Calculated properties

compound; symmetry; method; result
F2MnNiO2; P2/c; r2SCAN+U; magnetic moment 0.0 μB per atom
Cu2ZnSiTeSe3; Cm; r2SCAN+rVV10; calculated Kane energy of the transition across the least direct gap 1.28 eV
BaSi6N8; Imm2; r2SCAN, of the electrons alone, at long wavelengths; "birefringence 0.050; refractive index 2.104"
Al2MgN4Si; I-42m; r2SCAN; lattice thermal conductivity in its best direction at 300 K by the Boltzmann equation in r2SCAN 125.68 W/(m K)